Task: estimate the GGA-PBEsol result for orthorhombic Mg6Zn2Te7Se (Imm2, No. 44) (remark: doubtful: the cell and its end members may not have kept one structure).
Answer: mixing energy relative to Mg3ZnTe4 and Mg3ZnSe4 in the Cmmm structure 0.561 meV atom⁻¹

Task: estimate the r²SCAN result for orthorhombic Mg3ZnTeSe3 (Imma, No. 74) (remark: doubtful: the cell and its end members may not have kept one structure).
Answer: mixing energy relative to Mg3ZnTe4 and Mg3ZnSe4 in the Cmmm structure 29.80 meV atom⁻¹